{"formula": "MnGaAlSe4 (manganese gallium aluminum selenide)", "sg": "No. 82", "xc": "r²SCAN+rVV10 and HSE06", "vibrational frequency with the highest IR intensity [cm^-1]": 365, "integrated intensity of the strongest infrared absorption band [km/mol]": 520, "total intensity of the IR-active modes [km/mol]": 1710, "highest longitudinal-optic (LO) polar mode frequency [cm^-1]": 385}